Calculated properties

Within r2SCAN meta-GGA, FeGe2 in Fm-3m is found to have an imaginary part of the dielectric constant due to interband transitions at 0.5 eV of 82, an imaginary part of the dielectric constant due to interband transitions at 0.75 eV of 54, an imaginary part of the dielectric constant due to interband transitions at 1 eV of 41, an imaginary part of the dielectric constant due to interband transitions at 1.25 eV of 36, an imaginary part of the dielectric constant due to interband transitions at 1.5 eV of 32 and an imaginary part of the dielectric constant due to interband transitions at 2 eV of 27. Within HSE06 hybrid DFT, GeOSe in I2_12_12_1 is found to have a calculated lowest direct bandgap of 3.17 eV and a calculated Eg (with SOC) of 2.51 eV. Within r2SCAN meta-GGA, Cu5Ga4 in P-1 is found to have an unscreened plasma energy of the conduction electrons of 7.85 eV, a minimum unscreened ħω_p over polarizations of 6.59 eV, a first (lowest) plasmon energy of 15.40 eV, a LSPR quality factor −ε′/ε″ (λ = 633 nm) of 1.2, a percentage of solar radiation absorbed by an opaque slab of 21 % and a light transmittance τv of a 10 nm layer of 23 %. AgAuTi2 in P4mm was studied in r2SCAN meta-GGA, where its spectral width of the hyperbolic regime equals 0.00 eV and its average imaginary part of the interband relative permittivity (800–2500 nm) equals 27. NaNdTiO4 in P4/nmm was studied in r2SCAN meta-GGA, where its electron band mass equals 0.92 m_0. Y3RhAg2In3 in P-62m was studied in r2SCAN meta-GGA, where its average atomic basin volume of yttrium from Bader analysis equals 16.6 Å³, its average atomic basin volume of rhodium from Bader analysis equals 23.1 Å³, its average atomic basin volume of silver from Bader analysis equals 27.8 Å³ and its average atomic basin volume of indium from Bader analysis equals 24.6 Å³. Gd3MnGaS7 in P63 was studied in r2SCAN meta-GGA, where its splitting between the top valence band and the next same-spin band equals 0.00 eV. Within r²SCAN+rVV10, Rb3PrPm2S6 in C2/m is found to have a b-axis hole mass mh,b of 0.72 m_0, a hole effective mass along the a axis of 0.72 m_0 and an effective hole mass along the ab-plane normal of 3.9 m_0. Sn-119 Mossbauer data on Fe3Ni2O24P6Sn in R3 was studied in r2SCAN meta-GGA, where its isomeric shift of Sn referred to CaSnO3 or SnO2 equals -0.24 mm/s, its nuclear quadrupole splitting of Sn equals -0.07 mm/s, its electric field gradient Vzz at Sn equals 0.83 ×10²¹ V/m² and its tin electric field gradient (EFG) asymmetry parameter equals 0.00. Within r²SCAN+rVV10, C18H15Br2NO2 in Pc is found to have an energy separation ΔE to the next valence band of 0.00 eV. B2Na2O7Y2 in P2_1/c was studied in r²SCAN+SOC, where its bandgap (r2SCAN, SOC included) equals 5.12 eV. Co3Mo2Rh3 in Pm was studied in r2SCAN meta-GGA, where its average volume per atom equals 13 A^3/atom.